First-principles data

Formula & Symmetry & Case & Theory & Remark & Substitutional energy [eV] \\
\hline
Mg2Rh5B2Ge & P4/mbm & Al substituting for Ge, 1 in 4 & r2SCAN+SOC & - & -0.94 \\
MnTiO4 & P2_1/c, No. 14 & S_O center (next to 1 Mn and 2 Ti), 1 out of 24 & DFT (PBEsol) & - & 4.30 \\
AlZnCu2Se4 & I-42m, No. 121 & Cd_Al center, 1 out of 4 & DFT-LDA & doubtful: it includes the strain energy of another functional's geometry & 1.66 \\
MnYbSb2 & P4/nmm, No. 129 & Pb_Sb center (8-fold site), 1 out of 16 & DFT (PBEsol) & doubtful & 0.47 \\
MoWS2Te2 & - & As_S center (next to 1 Mo and 2 W) in a sheet, 1 out of 12 & DFT (PBEsol) & - & 1.95 \\
chalcopyrite silver indium telluride & - & Sb_In center, 1 out of 10 & DFT (PBEsol) & - & 1.39 \\
La4Bi2AsN2 & C2/m & Sb substituting for Bi, 1 in 6 & optPBE-vdW & doubtful: it includes the strain energy of another functional's geometry & -0.18 \\
La3Au3Sb4 & I-43d & Zn substituting for Au, 1 in 12 & r2SCAN+SOC & doubtful: it includes the strain energy of another functional's geometry & 1.05 \\
HgZn2Te3 & Cm & Cl substituting for Te (site 1 of 6), 1 in 18 & r2SCAN+SOC & doubtful: it includes the strain energy of another functional's geometry & 0.14 \\
Ga8P5As3 & P3m1, No. 156 & Zn_Ga center (site 2 of 8), 1 out of 24 & PET-OMat-S+D3(BJ) (machine-learned potential) & - & 0.62 \\
CoNiAs & F-43m & Cu substituting for Co, 1 in 8 & DFT (PBEsol) & - & 0.74 \\
fluorite-type uranium dinitride & - & C_N center, 1 out of 32 & SevenNet-l3i5 (machine-learned potential) & - & 3.07 \\
Sr3Ta2O7 & I4/mmm & Nb substituting for Ta, 1 in 4 & vdW-DF & doubtful: it includes the strain energy of another functional's geometry & 0.06 \\
Cu2HgSnS4 & I-42m & Li substituting for Hg, 1 in 4 & DFT (PBEsol) & - & -1.80 \\
PrRuSi & P4/nmm & Zr substituting for Pr, 1 in 8 & SevenNet-l3i5 (machine-learned potential) & - & 0.17 \\
NiAs-type SnPt & - & Lu_Pt center, 1 out of 16 & r2SCAN+SOC & doubtful: it includes the strain energy of another functional's geometry & 1.14 \\